Simulation summary

GaAl2Sb2As in Imm2 (+1% biaxial strain in the (001) plane) was studied in PW91, where its average volume per atom equals 28.2 Å3/atom.
Si5C3 in No. 8 was studied in PBEsol, where its average volume per atom equals 12.3 Å3/atom.
Within PBEsol, copper metastannate in No. 12 is found to have a mean distance between the copper site and the 4 closest atoms of 1.962 Å.
Within PBEsol, NiCuPt in No. 216 is found to have an a of 5.548 Å, a ρ of 12.34 g cm⁻³ and an average nearest-neighbour interatomic distance of 2.402 Å.
Li2O in Fm-3m (at 8 GPa) was studied in WC, where its theoretical minimum vertical band gap equals 5.904 eV.
MnCd in Pm-3m was studied in PBE, where its magnetization M equals 0.00 Bohr magnetons per atom.
IrRuNa4O6 in No. 5 (at 2 GPa) was studied in vdW-DF-cx, where its largest local spin magnetic moment μ_spin equals 1.434 Bohr magnetons.
Pd3Co3FeMn in No. 47 was studied in PW91, where its DOS near EF (about ±0.2 eV) equals 1.131 states/eV per atom, its spin polarization ratio near the Fermi energy equals -17.06 % and its largest local spin magnetic moment μ_spin equals 2.997 Bohr magnetons.
Within AM05, GaY2N3 in No. 156 is found to have a direction-averaged hole mass mh (harmonic mean) of 2.245 m0.
WC-type niobium(III) nitride (uniaxial strain ε = +3% along [1-100]) was studied in PBE, where its DOS near EF (about ±0.2 eV) equals 0.115 states/eV per atom, its strain energy Es equals 13.99 meV atom⁻¹ and its uniaxial tensile stress (negative in compression) equals 13.69 GPa.
LuTaO4 in P-4m2 (at 20 GPa) was studied in PBE (remark: without LO-TO splitting), where its top zone-centre optical mode equals 719 1/cm.
D03 W3Ta was studied in PBEsol, where its DOS(EF) equals 0.414 states/eV per atom and its average vF equals 7.346 10⁵ m/s.
Within r2SCAN, ordered Ba0.5Ca0.5Mg2P2 in No. 10 (ε_biax = +1% in the (100) plane) is found to have a direction-averaged hole mass mh (harmonic mean) of 0.380 m0, a strain energy Es of 1.824 meV atom⁻¹ and an avg. in-plane stress (+ = tension) of 1.275 GPa.
Within PET-MAD-S 1.6 (machine-learned potential), Ta2ScLuO8 in No. 8 (uniaxial strain ε = -3% along [100]) is found to have an average volume per atom of 14.0 Å3/atom.
ordered Mg0.25Zn0.75O in No. 156 (at 6 GPa) was studied in PBEsol, where its volume change equals -3.887 %.
Within PBE+D3(BJ), InB5N6 in No. 38 is found to have a theoretical E_gap of 0.54 eV.
ordered Cd0.5Hg0.5S in No. 156 (uniaxial strain ε = +1% along [11-20]) was studied in LDA, where its strain energy Es equals 0.347 meV atom⁻¹ and its uniaxial tensile stress (negative in compression) equals 0.455 GPa.
Within PBEsol, Ba2ZrTiO6 in P4/mmm is found to have an a of 5.747 Å, a cell length c of 4.100 Å, a ρ of 6.251 g cm⁻³ and an average nearest-neighbour interatomic distance of 2.173 Å.
ordered Sc0.6Ga0.4N in No. 139 was studied in PBEsol, where its average volume per atom equals 10.6 Å3/atom.
Within PBEsol, SnMn3 in No. 194 (FM ordering) is found to have a magnetization M of 1.25 Bohr magnetons per atom.
A freestanding sheet of GeSb2S2Te2 (strained +1.6% along both in-plane axes) was studied in rVV10, where its theoretical E_gap equals 0.67 eV.
TaWCo6 in P-6m2 (-3.6% biaxial strain in the (11-20) plane) was studied in EAM (force field), where its average volume per atom equals 12.3 Å3/atom.
Pd4B3 in C2/c was studied in SevenNet-0 (machine-learned potential) (remark: without LO-TO splitting), where its top zone-centre optical mode equals 537 1/cm.
VO2 in I4/m (at 5 GPa) was studied in LDA (remark: doubtful: the average over energy may be far from the value at the Fermi level itself, and can even change the other way), where its DOS near EF (about ±0.4 eV) equals 0.483 states/eV per atom and its spin polarization ratio near the Fermi energy equals 78.86 %.